According to PBE0, a strontium atom occupying a zirconium lattice site adjacent to a tantalum atom occupying a zirconium lattice site (Sr_Zr–Ta_Zr) in monoclinic ZrO2 (space group No. 14) (remark: the host may rearrange around Sr_Zr–Ta_Zr(+1)) has a transition level ε(+/−) measured from the VBM of 1.45 eV. According to HSE06, phosphorus at an interstitial site (P_i) in polar orthorhombic HfO2 (space group No. 29) has a transition level ε(5+/3+) measured from the VBM of 2.55 eV, a transition level ε(5+/3+) measured down from the CBM of 3.53 eV, a transition level ε(3+/+) measured from the VBM of 3.50 eV, a transition level ε(3+/+) measured down from the CBM of 2.58 eV, a transition level ε(+/−) measured from the VBM of 3.85 eV and a transition level ε(+/−) measured down from the CBM of 2.23 eV. According to r2SCAN with HSE06 band edges, an oxygen atom occupying a nitrogen lattice site (O_N) in ScWN3 (space group No. 161) has a transition level ε(+/0) measured from the VBM of 2.44 eV and a donor ionization energy (+/0) of 0.00 eV. At the HSE06 level, a native germanium interstitial (Ge_i) in half-Heusler LiAlGe (remark: further charges may be stable) shows a transition level ε(2+/+) measured from the VBM of 0.37 eV, a transition level ε(2+/+) measured down from the CBM of 0.05 eV, a transition level ε(+/0) measured from the VBM of 0.40 eV and a donor ionization energy (+/0) of 0.01 eV. At the DD-RSH-CAM level, an oxygen monovacancy (V_O) in SrBi2Ta2O9 (space group No. 41) (at (0, 0, 0.49), Wyckoff 4a) (remark: further charges may be stable; By its imaginary polar vibration the perfect crystal would distort at 0 K, and these numbers are for the undistorted form) shows a transition level ε(2+/+) measured from the VBM of 4.55 eV, a transition level ε(2+/+) measured down from the CBM of 0.00 eV, a transition level ε(+/0) measured from the VBM of 4.55 eV and a donor ionization energy (+/0) of 0.00 eV. At the HSE06 level, a silicon vacancy adjacent to hydrogen at an interstitial site (V_Si–H_i) in c-Si shows a transition level ε(+/0) measured from the VBM of 0.18 eV, a donor ionization energy (+/0) of 0.97 eV, an acceptor ionization energy (0/−) of 0.78 eV and a transition level ε(0/−) measured down from the CBM of 0.37 eV. According to r2SCAN with HSE06 band edges, Li on Sr's site in Sr2Pt(OH)8 (space group P21/c) (remark: further charges may be stable) has an acceptor ionization energy (0/−) of 1.50 eV and a transition level ε(0/−) measured down from the CBM of 3.07 eV. At the HSE06 level, a fluorine atom occupying an oxygen lattice site adjacent to an yttrium monovacancy (F_O–V_Y) in bixbyite Y2O3 (remark: the host may rearrange around F_O–v_Y(+1)) shows a transition level ε(+/2−) measured from the VBM of 1.59 eV and a transition level ε(+/2−) measured down from the CBM of 4.07 eV. According to HSE06, Pb vacancy in pre-perovskite PbTiO3 (space group I4/m) (remark: further charges may be stable) has a transition level ε(2+/+) measured from the VBM of 0.21 eV, a transition level ε(2+/+) measured down from the CBM of 3.31 eV, a transition level ε(+/2−) measured from the VBM of 0.96 eV and a transition level ε(+/2−) measured down from the CBM of 2.55 eV. According to DD-RSH-CAM, Cl on O's site in Sr2GeO4 (space group Fddd) has a transition level ε(+/−) measured from the VBM of 5.80 eV and a transition level ε(+/−) measured down from the CBM of 1.51 eV. At the r2SCAN with HSE06 band edges level, antisite zinc on the germanium sublattice (Zn_Ge) in orthorhombic ZnGeN2 (space group No. 33) shows a transition level ε(−/2−) measured from the VBM of 1.72 eV and a transition level ε(−/2−) measured down from the CBM of 1.53 eV. At the HSE06 level, Li on Zn's site in Ag2ZnSiS4 (space group Pc) shows a transition level ε(+/0) measured from the VBM of 0.05 eV, a donor ionization energy (+/0) of 2.91 eV, an acceptor ionization energy (0/−) of 0.17 eV and a transition level ε(0/−) measured down from the CBM of 2.78 eV.